First-principles data

Within LDA, Mg10Si3O14(OH)4 (space group Pnn2) is found to have a C33 of 294 GPa, a C44 of 94.1 GPa and a C66 of 94.0 GPa.